[DFT (r2SCAN)] trigonal InHfSbO6 [P-31c]: r.m.s. amplitude of thermal vibration of In along the c-axis at T = 298 K = 0.063 Å, √⟨u_⊥c²⟩ of In at 298 K = 0.065 Å, r.m.s. amplitude of thermal vibration of Hf along the c-axis at T = 298 K = 0.082 Å, √⟨u_⊥c²⟩ of Hf at 298 K = 0.057 Å, r.m.s. amplitude of thermal vibration of Sb along the c-axis at T = 298 K = 0.063 Å, √⟨u_⊥c²⟩ of Sb at 298 K = 0.053 Å
[DFT (r2SCAN)] monoclinic Cu2ZnF8 [P21/c]: RMS atomic displacement (Cu, a axis, 298 K) = 0.097 Å, u_rms(Cu) along b at 298 K = 0.110 Å, r.m.s. amplitude of thermal vibration of Cu along the c-axis at T = 298 K = 0.095 Å, RMS atomic displacement (Zn, a axis, 298 K) = 0.095 Å, u_rms(Zn) along b at 298 K = 0.122 Å, r.m.s. amplitude of thermal vibration of Zn along the c-axis at T = 298 K = 0.092 Å
[r2SCAN+rVV10] tetragonal CaLa2Se4 [I-42d]: r.m.s. amplitude of thermal vibration of Ca along the c-axis at T = 298 K = 0.138 Å, √⟨u_⊥c²⟩ of Ca at 298 K = 0.099 Å, r.m.s. amplitude of thermal vibration of La along the c-axis at T = 298 K = 0.086 Å, √⟨u_⊥c²⟩ of La at 298 K = 0.089 Å, r.m.s. amplitude of thermal vibration of Se along the c-axis at T = 298 K = 0.093 Å, √⟨u_⊥c²⟩ of Se at 298 K = 0.092 Å
[DFT (r2SCAN)] monoclinic CuTi2O5 [C2/c]: RMS atomic displacement (O, a axis, 298 K) = 0.085 Å, u_rms(O) along b at 298 K = 0.076 Å, r.m.s. amplitude of thermal vibration of O along the c-axis at T = 298 K = 0.078 Å